Calculated properties

optB88-vdW//rev-vdW-DF2 gives gamma-vanadium dihydride (remark: not checked against measurements) a ΔfG at T = 200 °C, harmonic, referenced to V(s) + H₂(g) at p(H₂) = 1 bar of 0.051 eV atom⁻¹, a ΔfG at T = 300 °C, harmonic, referenced to V(s) + H₂(g) at p(H₂) = 1 bar of 0.101 eV atom⁻¹ and a ΔfG at T = 400 °C, harmonic, referenced to V(s) + H₂(g) at p(H₂) = 1 bar of 0.152 eV atom⁻¹.
rev-vdW-DF2 gives rhombohedral aluminum carbide (remark: not checked against measurements) a Gibbs formation energy at 200 °C, harmonic phonons of -0.166 eV atom⁻¹, a Gibbs formation energy at 300 °C, harmonic phonons of -0.161 eV atom⁻¹ and a Gibbs formation energy at 400 °C, harmonic phonons of -0.156 eV atom⁻¹.
rev-vdW-DF2 predicts that gamma-Rh₂Zn₁₁ (remark: not checked against measurements) has a Gibbs formation energy at 200 °C, harmonic phonons of -0.225 eV atom⁻¹, a Gibbs formation energy at 300 °C, harmonic phonons of -0.222 eV atom⁻¹ and a Gibbs formation energy at 400 °C, harmonic phonons of -0.219 eV atom⁻¹.
RPBE//rev-vdW-DF2 predicts that η2-CuAl [C2/m] (remark: not checked against measurements) has a Gibbs formation energy at 200 °C, harmonic phonons of -0.204 eV atom⁻¹, a Gibbs formation energy at 300 °C, harmonic phonons of -0.203 eV atom⁻¹ and a Gibbs formation energy at 400 °C, harmonic phonons of -0.201 eV atom⁻¹.
RPBE//rev-vdW-DF2 gives tetragonal V₃B₂ [P4/mbm] (remark: not checked against measurements) a Gibbs formation energy at 200 °C, harmonic phonons of -0.691 eV atom⁻¹, a Gibbs formation energy at 300 °C, harmonic phonons of -0.684 eV atom⁻¹ and a Gibbs formation energy at 400 °C, harmonic phonons of -0.676 eV atom⁻¹.
rev-vdW-DF2 predicts that orthorhombic Co₅B₁₆ [Pmma] (remark: not checked against measurements) has a Gibbs formation energy at 200 °C, harmonic phonons of -0.175 eV atom⁻¹, a Gibbs formation energy at 300 °C, harmonic phonons of -0.176 eV atom⁻¹ and a Gibbs formation energy at 400 °C, harmonic phonons of -0.177 eV atom⁻¹.
rev-vdW-DF2 gives tetragonal zinc bromide [I4₁/acd] (remark: not checked against measurements) a ΔfG at T = 200 °C, harmonic, referenced to Zn(s) + Br₂(g) at p(Br₂) = 1 bar of -0.824 eV atom⁻¹, a ΔfG at T = 300 °C, harmonic, referenced to Zn(s) + Br₂(g) at p(Br₂) = 1 bar of -0.773 eV atom⁻¹ and a ΔfG at T = 400 °C, harmonic, referenced to Zn(s) + Br₂(g) at p(Br₂) = 1 bar of -0.723 eV atom⁻¹.
rev-vdW-DF2 gives B-Nb2O5 [C2/c] (remark: not checked against measurements; has imaginary modes) a ΔfG at T = 200 °C, harmonic, referenced to Nb(s) + O₂(g) at p(O₂) = 1 bar of -2.468 eV atom⁻¹, a ΔfG at T = 300 °C, harmonic, referenced to Nb(s) + O₂(g) at p(O₂) = 1 bar of -2.403 eV atom⁻¹ and a ΔfG at T = 400 °C, harmonic, referenced to Nb(s) + O₂(g) at p(O₂) = 1 bar of -2.338 eV atom⁻¹.